DFT results

Within r²SCAN, Ti2MnRu (No. 225) is found to have a formation energy per atom of -0.5 eV per atom.
Within r²SCAN, ordered Sr0.8Ca0.2O (No. 87) is found to have a formation energy per atom of -3.0 eV per atom.
Ti4MnSb2 (I4/mcm) was studied in r²SCAN, where its formation energy per atom equals -0.5 eV per atom.
Within r²SCAN+rVV10, C14H13NO6Zn (No. 2) is found to have a formation energy per atom of -0.5 eV per atom.